## individual Co atom on the (100) surface of Nb
r2SCAN+rVV10 results
minimum adatom–Nb distance in the ground-state adsorption geometry: 2.52 angstrom
elevation above the unadsorbed surface's outermost atom at the energetically lowest site: 1.40 angstrom
q_Bader at the most stable adsorption site: -0.84 e
adatom spin moment magnitude (Hirshfeld) at the preferred adsorption site: 1.51 μ_B